First-principles data

crystal, space group, method, shear modulus [GPa], Young's modulus [GPa]
Zr5AlGe2N, Cmcm, r2SCAN, 87, 216